Calculated properties

crystal; symmetry; method; site magnetic moment (max.) [Bohr magnetons]; magnetization [T]; magnitude of the spin polarisation of the Fermi-level density of states [%]; magnetic energy difference ΔE = E_other − EFM (lowest-energy other order) [meV per magnetic atom]
cubic Co7Zn; Fm-3m, #225; r2SCAN meta-GGA; 2.00; 1.63; 75; 116